Calculated properties

At the DFT (LDA) level, GaAl3As3Bi (space group R3m) shows a formation energy per atom of -0.28 eV atom⁻¹.
At the DFT-PBE level, Ni3RuGe2Si2 (space group Pm) shows a formation energy per atom of -0.38 eV atom⁻¹.
According to DFT-PBEsol, ordered Sn0.5Si0.5O2 (space group P21) (+5.4% [100]/[010] shear strain) has an average nearest-neighbor distance of 1.745 Å, a minimum first-shell coordination distance d_min of Sn of 1.937 Å and a longest Sn–X distance (X = first-shell neighbor) of 2.184 Å.
At the DFT-PBE level, ZrHfO4 (space group P21) shows a mean atomic volume of 11.8 A^3/atom.
At the PET-OMAD-S (machine-learned potential) level, SnSi3Ge4 (space group Amm2) (-3% biaxial strain in the (010) plane) shows a strain-induced change in total energy of 16.59 meV per atom and an average in-plane normal stress (+ tensile, − compressive) of -3.894 GPa.
According to DFT-PBEsol, Ga3InN3As (space group P3m1) has a formation energy per atom of -0.17 eV atom⁻¹.
According to DFT-PBEsol, ordered PbCdS1.75Se0.25 (space group Cm) (uniaxial strain ε = +1.2% along [001]) has a unit-cell edge length a of 16.72 Å, a b lattice parameter of 8.740 Å, a cell length c of 6.236 Å, a density of 5.766 g/cc, an average nearest-neighbor distance of 2.615 Å and a minimum first-shell coordination distance d_min of Pb of 2.786 Å.
At the DFT-r2SCAN level, KSrCO3F (space group P-6m2) shows a static relative permittivity of 11.1.
According to DFT-r2SCAN, TaAgK2S4 (space group Fddd) (remark: doubtful) has an electron effective mass of 1.57 m₀.
According to DFT-PBEsol, CdMg2Cu3P4 (space group P-42m) has a unit-cell edge length a of 5.573 Å, a cell length c of 5.732 Å, a density of 4.435 g/cc and an average nearest-neighbor distance of 2.405 Å.
According to DFT-r2SCAN, ordered Ba0.5Sr0.5ZrO3 (space group Pmm2) (remark: doubtful) has a directionally averaged hole effective mass (harmonic mean) of 1.348 m₀.
According to PBE+U, FeZnCsF6 (space group Imma) has a maximum spin magnetic moment on a single atom of 4.420 μ_B.
According to PET-MAD-S 1.6 (machine-learned potential), Ga2BAs3 (space group P3m1) has a mean atomic volume of 19.6 A^3/atom.
At the RPBE level, ordered GeS0.6Te0.4 (space group I4/mmm) (remark: doubtful: it includes the strain energy of another functional's geometry) shows a formation energy per atom of -0.01 eV atom⁻¹.
According to DFT-PBE, Pb2GaHg2Pt (space group R-3m) (+4.5% [0001]/[11-20] shear strain) has an average nearest-neighbor distance of 2.900 Å, a minimum first-shell coordination distance d_min of Hg of 2.897 Å and a longest Hg–X distance (X = first-shell neighbor) of 3.530 Å.
At the DFT-PBE level, Zr3WSi4 (space group Pm) (cell parameters taken from WTi3Si4) shows an electronic DOS in a window of about ±0.2 eV centered on the Fermi energy of 0.464 states/eV per atom.
According to PET-OMAD-S (machine-learned potential), InAuCa6 (space group C2/m) (remark: without LO-TO splitting) has a top zone-centre optical mode of 191 cm-1.
At the DFT-r2SCAN level, an isolated sheet of ordered Hf0.8Ti0.2Se2 shows a calculated minimum direct energy gap of 0.304 eV.
At the SevenNet-0 (machine-learned potential) level, Zn2CuO3 (space group P63mc) (remark: without LO-TO splitting) shows a top zone-centre optical mode of 480 cm-1.
At the optB88-vdW level, Ti3GeO8 (space group P3m1) (+2% biaxial strain in the (11-20) plane) (remark: doubtful) shows a directionally averaged hole effective mass (harmonic mean) of 1.454 m₀.
According to RPBE, ordered Na0.5Li0.5SbF6 (space group R-3m) (biaxial ε_∥ = +1.6%, (10-10) plane) (remark: doubtful) has a directionally averaged hole effective mass (harmonic mean) of 5.138 m₀.
According to DFT-PBEsol, Cu4NiCo2Ir (space group P4/mmm) (cell parameters taken from IrCo2NiAl4) has an electronic DOS in a window of about ±0.2 eV centered on the Fermi energy of 1.066 states/eV per atom, a spin polarisation of the electronic states near the Fermi level of -59.60 % and a maximum spin magnetic moment on a single atom of 1.674 μ_B.
At the DFT-r2SCAN level, In3YN4 (space group Pm-3m) shows a v_L (polycrystal) of 6.454 km/s, a polycrystalline transverse sound velocity of 3.761 km/s and a Debye temperature from elastic constants of 524.9 K.
According to WC, ordered Sn0.5Ge0.5S0.25Se0.75 (space group Pm) has a calculated minimum direct energy gap of 0.841 eV.